Simulation summary

- AuKTe [F-43m, #216]: DFT-LDA minimum optical phonon frequency ω_min at the Γ point (imaginary modes negative) 42.30 1/cm
- AgZnAsO4 [Cmcm, #63]: r2SCAN meta-GGA (remark: doubtful) m_h* (harmonic average over directions) 3.177 m₀
- NiNb [Cmcm, #63]: MACE-MPA-0 (machine-learned potential) volume 15 Å^3/atom
- GaRh2BaAs [I4mm, #107], +1% biaxial strain in the (100) plane, other dimensions held: LAK calculated E_g 0.0 eV